Computed values

formula	symmetry	theory	result	experimental value
CdTe	-	B3LYP	theoretical least direct gap 1.48 eV; theoretical band gap with spin-orbit coupling 1.18 eV; density 5.34 g/cm³; energy above competing phases -436 meV/atom	band gap = 1.44 eV (298 K), band gap = 1.56 eV (zincblende, 300 K), density = 5.85 g/cm³ (300 K)
Ag2ZnBr2Cl2	Pmn21	r2SCAN+rVV10	theoretical least direct gap 2.58 eV	-
BaLu2O4	Pnma	DFT-HSE06	theoretical least direct gap 4.70 eV; theoretical band gap with spin-orbit coupling 4.68 eV	-
LiGaGe2Se6	Cc	HSEsol	theoretical least direct gap 2.33 eV; theoretical band gap with spin-orbit coupling 2.26 eV; density 4.43 g/cm³; energy above competing phases 9 meV/atom	LiGaGe2Se6 (Fdd2): band gap = 2.64 eV; LiGaGe2Se6 (orthorhombic, Fdd2): density = 4.384 g/cm³ (93 K, X-ray density)